At the r2SCAN+rVV10 level, a sheet of Ge₄SSe₂Te (space group #6) (2-layer) shows an energy of cleavage of 0.49 J/m².
At the rev-vdW-DF2 level, a sheet of AlCdCl₄ (space group #2) (2-layer) shows an energy of cleavage of 0.18 J/m².
At the rVV10 level, a sheet of Sn₃Nb₂S₇Se₃ (space group #8) (number of layers: 1) shows an energy of cleavage of 0.35 J/m².
According to rVV10, a sheet of In₃BiSb₂Te₉ (space group #8) (2-layer) has an energy of cleavage of 0.44 J/m².
At the rVV10 level, a sheet of SnWS₂Te₂ (space group #8) (2-layer) shows an energy of cleavage of 0.48 J/m².
According to r2SCAN+rVV10, a sheet of Bi₂Pb₂S₅ (space group #164) (2-layer) has an energy of cleavage of 0.28 J/m².
According to rVV10, a sheet of Bi₂Sb₃GaTe₉ (space group #8) (number of layers: 1) has an energy of cleavage of 0.44 J/m².
At the r2SCAN+D3(BJ) level, a sheet of ReMoS₃Te (space group #6) (2-layer) shows an energy of cleavage of 0.49 J/m².